First-principles data

Q: What does r²SCAN give for LiMnPO₅ (P-1)?
A: The lattice parameter a is 5.086 Å, the b lattice parameter is 5.183 Å, the c lattice constant is 6.814 Å, the ρ_calc is 3.624 g/cm3 and the mean distance to the closest neighbouring atom is 1.648 Å.

Task: estimate the PBEsol result for Mn₂Ga₃ (P4/m) (spins ferromagnetic).
Answer: density of states within about 0.4 eV of the Fermi energy 0.539 states/eV per atom, spin polarisation near the Fermi level -16.67 % and largest local magnetic moment (spin contribution) 2.425 μB

Task: estimate the PBEsol result for FeAg₂CuO₄ (P2/m).
Answer: density of states within about 0.2 eV of the Fermi energy 0.488 states/eV per atom, spin polarisation near the Fermi level -52.60 % and largest local magnetic moment (spin contribution) 1.471 μB

Task: estimate the HSE06 result for Al₂B₂NAs₃ (Amm2).
Answer: lowest ω_opt(Γ) (< 0 if imaginary) -568.0 cm⁻¹

Task: estimate the PBEsol+DMFT result for Hf₅TaVC₃ (P3m1) (at 3 GPa).
Answer: largest persistent d-electron local moment in the paramagnet 1.464 μB, largest instantaneous d-shell magnetic moment 2.352 μB and quasiparticle mass enhancement 1/Z 1.771

Q: What does r²SCAN give for W₅Ag₃ (C2/m)?
A: The formation energy is 0.70 eV per atom.

Q: What does r²SCAN give for SbNO (Cc)?
A: The speed of sound (shear waves, polycrystal) is 1.603 km/s and the θD from the mean sound velocity is 195.9 K.

Q: What does r²SCAN give for MgHgO₂ (Pmmn) (on the lattice of MgCdO2)?
A: The calculated band gap is 0.00 eV.

As measured, ReO3 (Pm-3m) has a shear modulus of 110.4 GPa (cubic, 300 K, Hill average from single-crystal elastic constants, ultrasonic pulse) and a Poisson's ratio of 0.235 (cubic, 293 K, Hill average from single-crystal elastic constants, resonance).
Q: What does PBEsol give for cubic ReO3 (Pm-3m)?
A: The density of states within about 0.4 eV of the Fermi energy is 0.223 states/eV per atom, the shear modulus (VRH average) is 130.8 GPa, the isotropic Young's modulus in the Voigt–Reuss–Hill (VRH) scheme is 335.9 GPa, the ν (Hill average) is 0.284, the longitudinal wave velocity of the polycrystalline aggregate is 7.717 km/s and the speed of sound (shear waves, polycrystal) is 4.241 km/s.

Task: estimate the GFN1-xTB (tight binding) result for GaAl2P3 (Cc) (-1% uniaxial strain along [100]).
Answer: volume per atom 21.6 Å^3/atom

Q: What does r²SCAN give for PbTa₆C₃Ge₄ (R3m)?
A: The formation energy is 0.49 eV per atom.

Q: What does HSE06 give for RbKPb₂P₂ (P3m1)?
A: The ρ_calc is 5.113 g/cm3, the mean distance to the closest neighbouring atom is 2.903 Å, the lattice parameter a is 4.170 Å, the c lattice constant is 12.96 Å and the mean distance d_avg of the 3 nearest atoms from the P site is 2.735 Å.